| Compound | Case | Functional | Remark | Average Al–ligand bond length [angstrom] | Minimum first-shell bond length R_min of Al [angstrom] | Effective co-ordination number of aluminum | Maximum aluminum offset with respect to its site in the ideal structure [angstrom] | Average Ti–ligand bond length [angstrom] | Minimum first-shell bond length R_min of Ti [angstrom] |
|---|---|---|---|---|---|---|---|---|---|
| rutile TiO2 with 2 Al for Ti and 1 O vacancy in 8 formula units | lowest arrangement found, (110) film at +1% biaxial strain, space group Cm | r2SCAN+rVV10 | not checked against measurements | 1.883 | 1.785 | 5.4 | 0.29 | 1.936 | 1.757 |